compound; symmetry; case; method; remark; result
Ti3Cu2Al; Pmmn, No. 59; (010) slab, 4.2 Å film; PET-OMat-S (machine-learned potential); -; surface formation energy 1.92 J/m^2
PbSi4Ge5; I-4m2, No. 119; (100) slab, 8.1 Å film; PBE; doubtful: the cells may differ in a second way, such as a distortion that only some of them made, so their differences needn't come from the stated change; DOS near E_F (about ±0.2 eV) 0.224 states/eV per atom
Al2TeSe; R3m, No. 160; isolated sheet, 4 layers; PBE+D3(BJ); doubtful; VBM depth below vacuum 5.25 eV
PbGeAs2; Cm, No. 8; -; PBE+D3(BJ); -; "lattice constant a 15.47 Å; lattice parameter b 4.055 Å; cell length c 9.721 Å; density ρ 7.059 g/cc; mean NN distance 2.599 Å; cell angle beta (conventional cell) 96.02 °"